Simulation summary

We ran DFT (r2SCAN) on tetragonal Rh2Zr2Mg (P4/mbm, no. 127) and found that its NN Zr–Rh separation is 2.71 Å and its NN Mg–Rh separation is 2.96 Å.
We ran r2SCAN+rVV10 on cubic PmPo (Fm-3m, no. 225) and found that its ε_1 at 633 nm is -0.10 and its imaginary part of the dielectric function at 633 nm is 3.3.
When tetragonal SnAu4Sc5 (P4/mmm, no. 123) is calculated with DFT (r2SCAN), the volume per atom is 20.1 Å3/atom.
We ran r2SCAN+rVV10 on LaSnSb2 (P4/mmm) and found that its R(450 nm) is 62 %, its R(550 nm) is 62 %, its R(633 nm) is 64 % and its R(650 nm) is 65 %.
We ran DFT (r2SCAN) on AgAl3 (P-1) and found that its formation enthalpy is 0.03 eV per atom.
We ran r2SCAN shifted to the HSE06 gap on monoclinic Tc2O2F3 (C2/c, no. 15) and found that its theoretical absorption edge offset above E_g is 0.00 eV, its photon energy at which the direct absorption coefficient reaches 10 μm⁻¹ is 1.21 eV, its α_dir(589 nm) is 19 per μm and its ideal solar cell efficiency for a 0.5 μm thick absorber with direct absorption only is 33.4 %.
When usovite-type Fe2MnCaBa2F14 is calculated with r2SCAN+U, the mean atoms-in-molecules (AIM) basin volume for Ba is 23.6 Å³, the mean atoms-in-molecules (AIM) basin volume for Ca is 11.3 Å³, the mean atoms-in-molecules (AIM) basin volume for Mn is 9.8 Å³, the mean atoms-in-molecules (AIM) basin volume for Fe is 7.2 Å³ and the mean atoms-in-molecules (AIM) basin volume for F is 13.9 Å³.
When YFe4Ga (F-43m) is calculated with DFT (r2SCAN), the interband contribution to ε_2 at 0.5 eV is 136, the interband contribution to ε_2 at 0.75 eV is 89, the interband contribution to ε_2 at 1 eV is 38, the interband contribution to ε_2 at 1.25 eV is 19, the interband contribution to ε_2 at 1.5 eV is 19 and the interband contribution to ε_2 at 2 eV is 22.
We ran DFT (r2SCAN) on monoclinic GaAu2Sr2 (C2/m, no. 12) and found that its ε_1 at 633 nm is -5.7 and its imaginary part of the dielectric function at 633 nm is 14.
We ran r2SCAN+rVV10 on K2BaSn2S4 (C2/m) and found that its b-axis electron effective mass is 0.19 m_0, its effective mass of electrons at an angle of 4° to the normal of the ab plane is 0.59 m_0 and its effective electron mass at 4° to the a direction is 2.6 m_0.
When trigonal Sn2In3Au4Sb (P3m1, no. 156) is calculated with DFT (r2SCAN), the volume per atom is 23.9 Å3/atom.
We ran DFT (r2SCAN) on trigonal In2TeO6 (P321, no. 150) and found that its average electron effective mass is 0.25 m_0.
When monoclinic VTlPS5 (C2/m, no. 12) is calculated with DFT (r2SCAN), the local magnetic moment on V is 1.05 μ_B.
We ran DFT (r2SCAN) on Mg5Pd4Cu (P4/mmm) and found that its NN Mg–Cu separation is 2.72 Å and its NN Mg–Pd separation is 2.73 Å.
When trigonal PmTlGeBr6 (P312, no. 149) is calculated with hybrid DFT (HSE06) (remark: 4f levels left out), the theoretical energy gap is 3.86 eV.
When cubic Zn11Mg2 (Pm-3, no. 200) is calculated with DFT (r2SCAN), the R(450 nm) is 80 %, the R(550 nm) is 77 %, the R(633 nm) is 73 % and the R(650 nm) is 73 %.